Calculated properties

With PBEsol, we obtain for Ni_Ru in Pd2RuTa (P4/mmm) (1 in 8) a lattice constant a of 3.809 Å, a lattice constant c of 4.021 Å, a mean distance from the doped site to its 12 nearest neighbours of 2.727 Å and a change in volume per atom of -0.506 %.
Calculations on Ge_C (next to 3 Si and 1 Ti) in C4NbSiTi2 (P3m1) (1 in 16) with r2SCAN yield a lattice constant a of 3.340 Å, a lattice constant c of 10.96 Å, a mean distance from the doped site to its 4 nearest neighbours of 2.314 Å and a change in volume per atom of 4.682 %.
With r2SCAN, we obtain for F6K2Ru (P-3m1) a lattice constant a of 5.734 Å and a lattice constant c of 4.603 Å.
With r2SCAN, we obtain for Cu2GeHgS2Se2 (Fmm2) a lattice constant a of 7.968 Å, a lattice constant b of 8.006 Å, a lattice constant c of 10.79 Å, a density of 6.004 g/cm³, a mean distance to the nearest neighbour of 2.348 Å and a shortest distance between two atoms of 2.273 Å.
With r2SCAN, we obtain for ordered Hf0.5Zr0.25Ti0.25N (P3m1) a lattice constant a of 3.107 Å and a lattice constant c of 10.74 Å.
Calculations on Hf_Sc in Al3Sc2Zn (R-3m) (1 in 8) with r2SCAN yield a lattice constant a of 5.329 Å, a lattice constant c of 12.77 Å, a mean distance from the doped site to its 16 nearest neighbours of 3.119 Å and a change in volume per atom of -0.659 %.
With r2SCAN, we obtain for OSiSr3 (Imma) a lattice constant a of 7.107 Å, a lattice constant b of 10.08 Å and a lattice constant c of 7.148 Å.
With r2SCAN, we obtain for vanadium incorporated on the Hf sublattice (6-fold site) in Co4Ge2Hf3Si2 (C2/m) (1 in 9) a lattice constant a of 7.444 Å, a lattice constant b of 12.66 Å, a lattice constant c of 3.738 Å, a mean distance from the doped site to its 6 nearest neighbours of 2.609 Å and a change in volume per atom of -1.217 %.
Calculations on a thin (001)-oriented layer of Ba2LaO3 (about 12 Å thick (on the ordered crystal's own axes)) with PBEsol yield a lattice constant a of 3.743 Å, a lattice constant b of 5.328 Å, a mean distance to the nearest neighbour of 2.508 Å and a height between the outermost atoms of 9.749 Å.
Calculations on Pd_Cd in As4Cd2Ge (Pnma) (1 in 8) with r2SCAN yield a lattice constant a of 7.233 Å, a lattice constant b of 7.396 Å, a lattice constant c of 12.66 Å, a mean distance from the doped site to its 4 nearest neighbours of 2.512 Å and a change in volume per atom of -2.508 %.
With r2SCAN, we obtain for Ga_Zn in In2TiZn (P4/mmm) (1 in 8) a lattice constant a of 4.235 Å, a lattice constant c of 4.150 Å, a mean distance from the doped site to its 12 nearest neighbours of 2.981 Å and a change in volume per atom of 0.310 %.
Calculations on Pt substituting for Ta in TaCr2 (Fd-3m) (1 in 8) with r2SCAN yield a lattice constant a of 6.866 Å, a mean distance from the doped site to its 16 nearest neighbours of 2.862 Å and a change in volume per atom of -1.170 %.
Calculations on In4Ir3Rh (I4/mmm) with r2SCAN yield a lattice constant a of 4.588 Å and a lattice constant c of 12.68 Å.
With PBEsol, we obtain for CsHgRbSn (Amm2) a lattice constant a of 6.999 Å, a lattice constant b of 11.56 Å and a lattice constant c of 8.375 Å.
With r2SCAN, we obtain for RbKPb2I6 (R3) a lattice constant a of 8.690 Å and a lattice constant c of 21.95 Å.
With r2SCAN, we obtain for Ge_Al (next to 1 N) in Al2In6N5P3 (P1) (1 in 4) a lattice constant a of 3.707 Å, a lattice constant b of 7.091 Å, a lattice constant c of 11.34 Å, a mean distance from the doped site to its nearest neighbour of 1.916 Å and a change in volume per atom of 0.735 %.
Calculations on In substituting for Zn (4-fold site) in Y2AgZn3Ga4 (P-4m2) (1 in 12) with r2SCAN yield a lattice constant a of 4.141 Å, a lattice constant c of 10.82 Å, a mean distance from the doped site to its 4 nearest neighbours of 2.703 Å and a change in volume per atom of 1.175 %.
With rVV10, we obtain for Cr substituting for V (next to 4 Se and 2 Te) in Mo2V2Se7Te (Cm) (1 in 4) a lattice constant a of 26.96 Å, a lattice constant b of 3.380 Å, a lattice constant c of 5.860 Å, a mean distance from the doped site to its 6 nearest neighbours of 2.556 Å and a change in volume per atom of -0.776 %.
Calculations on a thin (100)-oriented layer of Ge2Pd2Th (about 8 Å thick) with PBEsol yield a lattice constant a of 4.274 Å, a lattice constant b of 10.12 Å, a mean distance to the nearest neighbour of 2.598 Å and a height between the outermost atoms of 6.899 Å.
With r²SCAN+D3(BJ), we obtain for S_Te in 1T-HfTe2 (P-3m1) (1 in 18) a lattice constant a of 3.953 Å, a lattice constant c of 6.763 Å, a mean distance from the doped site to its 3 nearest neighbours of 2.539 Å and a change in volume per atom of -0.974 %.
With r2SCAN, we obtain for HgSe3Zn2 (P3m1) a lattice constant a of 4.102 Å and a lattice constant c of 20.49 Å.
Calculations on In3Ga3Se8 (R-3m) with r2SCAN yield a lattice constant a of 7.988 Å and a lattice constant c of 18.96 Å.
With PBEsol, we obtain for P_S in OSU (P4/nmm) (1 in 8) a lattice constant a of 3.736 Å, a lattice constant c of 6.613 Å, a mean distance from the doped site to its 13 nearest neighbours of 3.015 Å and a change in volume per atom of -0.362 %.
With r2SCAN, we obtain for P substituting for B in hR24-WB3 (R-3m) (1 in 24) a lattice constant a of 5.246 Å, a lattice constant c of 9.456 Å, a mean distance from the doped site to its 3 nearest neighbours of 1.882 Å and a change in volume per atom of 2.629 %.